Hg₄TeS₃ [Pmn2₁]; r2SCAN+rVV10; volume 27.7 Å³/atom
Mg₃Te₂Se [Cc]; r2SCAN+rVV10; volume 30.7 Å³/atom
RbTh2(AsO4)3 [C2/c]; PBEsol; volume 14.6 Å³/atom
Sc2PS [R-3m]; r2SCAN+rVV10; volume 18.1 Å³/atom
TiTaAl₂ [I4/mmm]; r2SCAN; volume 16.2 Å³/atom
Zr₂ON₂ [C2/m]; r2SCAN; volume 12.2 Å³/atom
CS2 [Cmce]; r2SCAN+rVV10; volume 25.2 Å³/atom
Hf₆C₄S₃ [P3m1]; r2SCAN; volume 15.4 Å³/atom